Calculated properties

gas-phase abstraction from AlCl3 by GeH3 to form AlCl2 and GeH3Cl / transition-state theory with Eckart tunneling on r2SCAN-D4//ωB97X-D3(BJ) / log10(k_∞/cm³ molecule⁻¹ s⁻¹) at 100 °C -19.8 / log10(k_∞/cm³ molecule⁻¹ s⁻¹) at 200 °C -18.1 / log10(k_∞/cm³ molecule⁻¹ s⁻¹) at 300 °C -17.1 / log10(k_∞/cm³ molecule⁻¹ s⁻¹) at 400 °C -16.4
Mn at the coincidence interface of Ir(111) with TiN(001), one solute atom per 1.02 nm², matched at 16:11 surface cells, rotated by 4.3°, TiN strained by 3.6% and 0.3% / RPBE (remark: the same calculation in r2SCAN missed its lab check; an idealized interface, with no sites tried inside the TiN) / change in Griffith work of interfacial separation per solute atom (Rice-Wang, negative if embrittling), solute on the TiN fracture surface 2.93 eV
glassy Ga2O3, Ga atom (bonded to 5 O at 1.87 to 1.98 Å) (the higher in coupling of 2 such), quenched sample no. 6, free of defects / r2SCAN with semicore states (remark: such values missed their lab check; a learned potential made the glass) / C_Q(⁷¹Ga) 20.9 MHz
bare monoclinic HfO2(-111), Cl atom (in Cl2Si; bonded to Si) of the adsorbed product of the step SiCl3* → SiCl2* + Cl* (earlier: Si2Cl6 dissociates at its bond to SiCl3; SiCl3 = trichlorosilyl), coverage 0.76 per nm² / PBEsol ΔSCF on r2SCAN+rVV10 geometries (remark: not checked against measurements; the product may have lower forms) / Cl 2p3/2 XPS chemical shift referenced to the Cl atom bonded to Si in the free Si2Cl6 molecule -1.13 eV
Ga-Zn-O in the amorphous phase (Ga:Zn at. ratio 1:2), Ga atom (bonded to 4 O; 2.67 Å from the defect) at interstitial H (charge -1; as H on metal; nearest metals Zn at 1.6 Å, Zn at 1.7 Å, Ga at 2.7 Å, Zn at 3.0 Å and Ga at 3.5 Å) / LAK on r2SCAN geometries (remark: such values missed their lab check; a learned potential made the glass; usually not the lowest form at this charge; includes a lasting rearrangement of the glass) / C_Q(⁷¹Ga) 18.9 MHz
hexagonal La2O3 (P-3m1), Sr on La's site next to a vacancy of O, charge 0, spin 1/2, on the O site with 6 La at a mean 2.73 Å, about Cs symmetry, nucleus: Sr with 6 O at 2.38 to 2.87 Å, part of the defect, 5.65 Å from the atom with the most spin / PBEsol on HSE06 geometries / ⁸⁷Sr quadrupolar coupling constant C_Q 49.6 MHz / N↑ − N↓ in the atom's Voronoi cell 0.107 electrons
gaseous B(OiPr)3, name: triisopropoxyborane / binary-encounter-Bethe (BEB) theory on G0W0 levels//ωB97X-D3(BJ) (remark: not checked against measurements) / incident electron energy at maximum ionization cross section 78 eV
IrO2 (P42/mnm), Ga migration by the vacancy mechanism, on Ir's site, paired with a vacancy of Ir / PBEsol on r2SCAN geometries (remark: the same calculation in r2SCAN missed its lab check) / extrinsic diffusion activation energy (fixed vacancy concentration) 4.76 eV
a-Al2O3 on a-SiO2, O atom (bonded to 3 Al at 1.78 to 1.80 Å; 2.3 Å from the defect's centre; 2.8 Å into the amorphous Al2O3 from the interface) at an O vacancy (charge +1; spin moment 1 μB; 2.6 Å into the amorphous Al2O3 from the interface) in a stack / r2SCAN ΔSCF on HSE06 geometries (remark: atoms' shifts narrowly missed their lab check; one small model of the interface; the mean of any spin-split line; not converged with the cell's size) / O 1s core-level shift (CLS) referenced to the same atom in the defect-free cell 0.74 eV
aluminum nitride (AlN), Fe interstitial, defect charge +3, spin moment 1 μ_B, n_def = 1×10²⁰ cm⁻³, scattering by free carriers excluded, direction-averaged / PBEsol (partly with r2SCAN force constants) + T-matrix and Boltzmann transport (remark: the same calculation in r2SCAN missed its lab check on dopants that give free carriers; the defect's scattering is probably a little low; leaves out scattering by the defect's spin or reorientation) / lattice thermal conductivity at room temperature with defect scattering from force-constant changes only (defect mass neglected) 170 W/m-K
OsAl (Pm-3m), vacancy-mediated migration of Zn, Al-site substitutional–vacancy pair, vacancy also on the Al site / RPBE on r2SCAN geometries (remark: not checked against measurements; an upper bound; activation energies built on it missed their lab check) / migration barrier in all three dimensions 3.65 eV / maximum saddle-point energy of the dopant-moving jumps, with the lowest dopant–vacancy pair as zero 2.05 eV
zinc-blende ZnS (F-43m), Ag on Zn's site, net spin 1 μB at charge 0 and 0 μB at charge -1 / r2SCAN (remark: such energies were too low in their lab check) / vertical PL energy, conduction band electron captured by the defect at q = 0 2.13 eV / vertical defect-to-conduction-band transition energy, initial charge -1 2.46 eV / vertical emission energy for radiative hole capture at charge state -1 0.25 eV / vertical absorption energy for exciting a valence band electron to the defect at charge 0 0.58 eV